Simulation summary

r2SCAN+rVV10 predicts that MnCr2O8 (P-3) has a cell parameter a of 4.978 angstrom, a cell length c of 6.589 angstrom, a density of 3.369 g/cm^3, a nearest-neighbor distance averaged over all atoms of 1.650 angstrom and an avg. interlayer spacing of 6.589 angstrom.
r²SCAN predicts that Zn2MgS2Se (P3m1) has a cell parameter a of 3.932 angstrom and a cell length c of 19.41 angstrom.
HSE06 gives CrMg11Si12O36 (Imm2) a cell parameter a of 8.039 angstrom, a b-axis length of 13.33 angstrom and a cell length c of 9.116 angstrom.
PBEsol gives B-site Ga in Fe3ZrB2 (P6/mmm) (1 in 12) a cell parameter a of 4.873 angstrom, a cell length c of 3.073 angstrom, an average distance from the dopant site to its 6 nearest neighbors of 2.320 angstrom and an atomic volume change ΔΩ/Ω_0 of 2.645 %.
r²SCAN predicts that ST12 Ge has a cell parameter a of 5.948 angstrom and a cell length c of 7.101 angstrom. Measurements on Ge (P43212) find a = 5.93, c = 6.98 Å (st12).
r²SCAN predicts that Na2TlSbI6 (R3) has a cell parameter a of 8.054 angstrom and a cell length c of 22.25 angstrom.
HSE06+D3 predicts that SnMgAt4 (C2/m) has a cell parameter a of 16.38 angstrom, a b-axis length of 4.402 angstrom, a cell length c of 7.796 angstrom, a density of 6.548 g/cm^3, a nearest-neighbor distance averaged over all atoms of 3.071 angstrom and a cell angle beta (conventional cell) of 117.5 deg.
r²SCAN gives Mg-site Ag (next to 2 Au, 4 Mg and 6 Pt) in AuPt5Mg6 (P2/m) (1 in 12) a cell parameter a of 4.657 angstrom, a b-axis length of 5.922 angstrom, a cell length c of 6.933 angstrom, an average distance from the dopant site to its 12 nearest neighbors of 2.841 angstrom and an atomic volume change ΔΩ/Ω_0 of 0.293 %.
r²SCAN predicts that La2SrO4 (Fd-3m) has a cell parameter a of 10.32 angstrom.
r2SCAN+D3(BJ) gives Ge3As2P (C2/m) a cell parameter a of 15.78 angstrom, a b-axis length of 3.728 angstrom, a cell length c of 9.504 angstrom, a density of 4.862 g/cm^3, a nearest-neighbor distance averaged over all atoms of 2.393 angstrom and a cell angle beta (conventional cell) of 103.1 deg.
r2SCAN+D3(BJ) predicts that Se-site P (site 2 of 8) in ordered PtSe1.6Te0.4 (P3m1) (1 in 32) has a cell parameter a of 3.799 angstrom, a cell length c of 25.61 angstrom, an average distance from the dopant site to its 3 nearest neighbors of 2.420 angstrom and an atomic volume change ΔΩ/Ω_0 of -0.243 %.
r²SCAN gives Cl substituting for S (next to 4 Mg) in Mg3Cd3S2Se4 (P3m1) (1 in 8) a cell parameter a of 4.252 angstrom, a cell length c of 20.47 angstrom, an average distance from the dopant site to its 4 nearest neighbors of 2.699 angstrom and an atomic volume change ΔΩ/Ω_0 of 1.283 %.
r²SCAN predicts that Ca substituting for Rh in Ti2Rh (I4/mmm) (11.1% Ca) has a cell parameter a of 3.085 angstrom, a cell length c of 9.889 angstrom, an average distance from the dopant site to its 8 nearest neighbors of 2.785 angstrom and an atomic volume change ΔΩ/Ω_0 of 3.180 %.
PBEsol predicts that Pb substituting for Al (next to 9 Al and 3 Cr) in CrAl5 (C2/c) (1 in 30) has a cell parameter a of 8.467 angstrom, a b-axis length of 4.888 angstrom, a cell length c of 9.061 angstrom, an average distance from the dopant site to its 12 nearest neighbors of 2.862 angstrom and an atomic volume change ΔΩ/Ω_0 of 2.748 %.
PBEsol gives Fe-site Mn (site 3 of 4) in Pt2CoFe9 (P4/mmm) (1 in 18) a cell parameter a of 4.025 angstrom, a cell length c of 8.951 angstrom, an average distance from the dopant site to its 14 nearest neighbors of 2.721 angstrom and an atomic volume change ΔΩ/Ω_0 of 0.349 %.
r²SCAN gives ZrMnLi2Se4 (P2/m) (remark: not the ground state) a cell parameter a of 6.683 angstrom, a b-axis length of 3.851 angstrom and a cell length c of 6.763 angstrom.
r²SCAN gives AlCoRuZr (Imm2) a cell parameter a of 4.347 angstrom, a b-axis length of 4.349 angstrom, a cell length c of 6.148 angstrom, a density of 7.950 g/cm^3, a nearest-neighbor distance averaged over all atoms of 2.662 angstrom and an avg. distance from Zr to its 8 NNs of 2.662 angstrom.
r²SCAN gives Cd substituting for Na in NaAcPb2S4 (I4/mmm) (1 in 4) a cell parameter a of 5.988 angstrom, a cell length c of 11.95 angstrom, an average distance from the dopant site to its 6 nearest neighbors of 2.876 angstrom and an atomic volume change ΔΩ/Ω_0 of -0.191 %.
r²SCAN predicts that Ni2HfSi2 (I4/mmm) has a cell parameter a of 3.722 angstrom, a cell length c of 9.611 angstrom, a density of 8.783 g/cm^3, a nearest-neighbor distance averaged over all atoms of 2.370 angstrom and a shortest interatomic distance of 2.244 angstrom.
r²SCAN gives AlSb (P63/mmc) a cell parameter a of 4.141 angstrom, a cell length c of 6.299 angstrom, a density of 5.282 g/cm^3, a nearest-neighbor distance averaged over all atoms of 2.863 angstrom and an avg. distance from Sb to its 6 NNs of 2.863 angstrom. In the lab, AlSb (zincblende, F-43m) shows a density of 4.22 g/cm³.
PBEsol predicts that Sb-site Sn in CuYbSb (Cmc21) (1 in 8) has a cell parameter a of 4.454 angstrom, a b-axis length of 7.714 angstrom, a cell length c of 7.244 angstrom, an average distance from the dopant site to its 3 nearest neighbors of 2.614 angstrom and an atomic volume change ΔΩ/Ω_0 of 0.230 %.
r²SCAN gives PtSnS2Te2 (Imm2) a cell parameter a of 7.662 angstrom, a b-axis length of 7.843 angstrom, a cell length c of 10.65 angstrom, a density of 6.569 g/cm^3, a nearest-neighbor distance averaged over all atoms of 2.560 angstrom and an avg. distance from Pt to its 6 NNs of 2.572 angstrom.
r²SCAN gives Hf substituting for Y in Y2CoS2Te2O14 (P-1) (1 in 4) a cell parameter a of 5.191 angstrom, a b-axis length of 7.715 angstrom, a cell length c of 8.086 angstrom, an average distance from the dopant site to its 8 nearest neighbors of 2.228 angstrom and an atomic volume change ΔΩ/Ω_0 of -2.103 %.
PBEsol predicts that a slab model of the (001) surface of Sn2RuY (about 11 Å thick (on the ordered crystal's own axes)) has a cell parameter a of 4.308 angstrom, a b-axis length of 10.62 angstrom, a nearest-neighbor distance averaged over all atoms of 2.746 angstrom and a thickness excluding van der Waals radii of 10.32 angstrom.
r²SCAN gives Ga2Ni4ZrLa (P-6m2) a cell parameter a of 4.124 angstrom and a cell length c of 8.769 angstrom.
r²SCAN predicts that Ca-site Lu in CaSrGe (F-43m) (1 in 8) has a cell parameter a of 7.382 angstrom, an average distance from the dopant site to its 4 nearest neighbors of 3.082 angstrom and an atomic volume change ΔΩ/Ω_0 of -1.619 %.
r²SCAN gives In4HgP4S (R3m) a cell parameter a of 4.176 angstrom and a cell length c of 51.27 angstrom.
r²SCAN predicts that ZnCuPtY3Mg3 (P3) has a cell parameter a of 7.563 angstrom and a cell length c of 3.960 angstrom.
r²SCAN predicts that SnAgPt6 (P4/mmm) has a cell parameter a of 4.018 angstrom and a cell length c of 7.909 angstrom.
r²SCAN gives In6P2As3Sb (P2/m) a cell parameter a of 6.931 angstrom, a b-axis length of 4.002 angstrom and a cell length c of 9.995 angstrom.
r²SCAN predicts that Sc3P2Bi (P63/mmc) has a cell parameter a of 3.832 angstrom and a cell length c of 20.00 angstrom.
PBEsol gives Ga5Hf2 (P4/mbm) a cell parameter a of 9.302 angstrom, a cell length c of 2.910 angstrom, a density of 9.308 g/cm^3, a nearest-neighbor distance averaged over all atoms of 2.787 angstrom and a shortest interatomic distance of 2.783 angstrom.